1. AlBi2ScO6 (space group P2_1/c), (010) surface plane, slab thickness = 11.2 Å: r²SCAN surface energy σ 1.00 J/m^2
2. Cu2LaF6 (space group C2/m), (110) surface plane, slab thickness = 7.4 Å: HSE (remark: doubtful: it includes the strain energy of another functional's geometry) surface energy σ 0.23 J/m^2
3. Cu7Ag3 (space group Pmmm), (110) surface plane, slab thickness = 6.1 Å: WC (remark: doubtful: it includes the strain energy of another functional's geometry) surface energy σ 1.57 J/m^2
4. V2MoGe6 (space group C222), (001) surface, 13.2 Å film: MACE-MPA-0 (machine-learned potential) surface energy σ 1.02 J/m^2
5. AlZnTi2 (space group P4/mmm), (110) surface plane, slab thickness = 7.9 Å: DFT-LDA (remark: doubtful: it includes the strain energy of another functional's geometry) surface energy σ 2.17 J/m^2
6. CoFe2 (space group I4/mmm), (110) surface plane, slab thickness = 9.9 Å: EAM (force field) surface energy σ 1.67 J/m^2
7. Ca4YIn5 (space group P4/mmm), (110) surface, 10.7 Å film: r2SCAN+D3(BJ)+SOC (remark: doubtful: it includes the strain energy of another functional's geometry) surface energy σ 0.90 J/m^2
8. RhSbO4 (space group I4_1md), (100) surface plane, slab thickness = 9.8 Å: HISS+SOC (remark: doubtful: it includes the strain energy of another functional's geometry) surface energy σ 1.64 J/m^2
9. CaPb (space group P4/mmm), (110) surface, 5.0 Å film: GGA-PBEsol surface energy σ 0.53 J/m^2
10. Cs5H4Br (space group C2/m), (010) surface plane, slab thickness = 9.1 Å: BEEF-vdW (remark: doubtful: it includes the strain energy of another functional's geometry) surface energy σ 0.22 J/m^2
11. WVGe4 (space group C2/m), (110) surface plane, slab thickness = 9.1 Å: PET-MAD-S 1.6 (machine-learned potential) surface energy σ 1.59 J/m^2
12. Pt2B (space group Pnnm), (010) surface plane, slab thickness = 11.2 Å: PET-OMat-S (machine-learned potential) surface energy σ 1.76 J/m^2
13. Hf2VC3 (space group I4/mmm), (001) surface, 13.3 Å film: HSE (remark: doubtful: it includes the strain energy of another functional's geometry) surface energy σ 1.58 J/m^2
14. In4CuNi (space group P4/mmm), (101) surface plane, slab thickness = 14.3 Å: GGA-PBEsol surface energy σ 0.94 J/m^2
15. WMo3C4 (space group Pmn21), (100) surface, 5.8 Å film: GGA-PBEsol surface energy σ 3.85 J/m^2
16. NbVO4 (space group C2/m), (110) surface plane, slab thickness = 7.3 Å: r²SCAN surface energy σ 0.81 J/m^2
17. AlHfNbO6 (space group P42nm), (100) surface, 9.3 Å film: GGA-PBEsol surface energy σ 1.21 J/m^2
18. SnIrTe4 (space group C2/m), (010) surface plane, slab thickness = 8.2 Å: optB88-vdW (remark: doubtful: it includes the strain energy of another functional's geometry) surface energy σ 0.74 J/m^2
19. InIr4Y5 (space group P4/mmm), (110) surface plane, slab thickness = 9.4 Å: PET-OMAD-S (machine-learned potential) surface energy σ 1.25 J/m^2
20. Na2UO3 (space group C2/m), (010) surface, 5.1 Å film: CHGNet 0.3.0 (machine-learned potential) surface energy σ 0.84 J/m^2
21. BiMg8 (space group I4/mmm), (110) surface plane, slab thickness = 13.7 Å: MS-PBEl (remark: doubtful: it includes the strain energy of another functional's geometry) surface energy σ 0.75 J/m^2
22. CsCuS (space group Cmcm), (100) surface, 10.5 Å film: optPBE-vdW (remark: doubtful: it includes the strain energy of another functional's geometry) surface energy σ 0.34 J/m^2
23. ordered PbSe0.6Te0.4 (space group Immm), (010) surface plane, slab thickness = 12.5 Å: r²SCAN surface energy σ 0.16 J/m^2
24. FeRhPdZn (space group F-43m), (110) surface, 4.2 Å film: HSE (remark: doubtful: it includes the strain energy of another functional's geometry) surface energy σ 1.63 J/m^2